Simulation summary

compound & symmetry & functional & result \\
\hline
hexagonal N$_2$SbSnZr$_4$ & P$\bar{6}$m2 & DFT (r2SCAN) & average Bader charge of Zr 1.55 e; average Bader charge of Sn -1.07 e; average Bader charge of Sb -1.17 e; average Bader charge of N -1.98 e \\
C15H9Cl2NO3 & P-1 & r²SCAN+rVV10 & atomic volume 10.6 Å^3/atom \\